TiSnO4 (Cmm2) was studied in r2SCAN, where its d$_{h}$ equals 17.3 pC/N, its minimum principal piezoelectric strain coefficient for a field along the polar axis equals -8.2 pC/N, its largest shear piezoelectric strain constant equals 20.2 pC/N and its largest squared coupling factor of the thickness-shear mode equals 10.9 %. Within r2SCAN, PbB$_{2}$O$_{2}$F$_{4}$ (P1, triclinic) is found to have a d$_{h}$ of 21.4 pC/N, a largest shear piezoelectric strain constant of 31.8 pC/N and a largest squared coupling factor of the thickness-shear mode of 12.2 %.